lithium hexathiohypodiphosphate in P-3m1 by DFT-r2SCAN → square root of the per-axis mean-square displacement (MSD) of Li at 298 K 0.160 Å, square root of the per-axis mean-square displacement (MSD) of P at 298 K 0.086 Å, square root of the per-axis mean-square displacement (MSD) of S at 298 K 0.103 Å
lithium trititanate in P21/m, electrons in the conduction band by r2SCAN+SOC → thermoelectric power at 600 K and a carrier density of 1e+18 cm⁻³ -739 uV/K, thermoelectric power at 600 K and a carrier density of 1e+19 cm⁻³ -540 uV/K, thermoelectric power at 600 K and a carrier density of 1e+20 cm⁻³ -343 uV/K, thermoelectric power at 600 K and a carrier density of 1e+21 cm⁻³ -154 uV/K
phenakite-type FLiBe, T = 600 K by DFT-r2SCAN → heat-carrier mean free path (median) 11 nm, median group velocity v_g of the heat carriers 2.7 km/s, median lifetime of heat-carrying phonons 3.5 ps
Be2(BO3)(OH)·H2O in P1, electrons in the conduction band by r2SCAN+SOC → (PF/τ)_max (300 K) 3.1 ×10¹⁰ W/(m K² s), (PF/τ)_max (600 K) 8.6 ×10¹⁰ W/(m K² s), (PF/τ)_max (900 K) 15 ×10¹⁰ W/(m K² s)